bromine trifluoride (Cmc21)
functional: SCAN
calculated minimum direct band gap: 2.553 eV

GeSn8C (Imm2)
functional: DFT (PBEsol)
ΔE_f: 0.35 eV per atom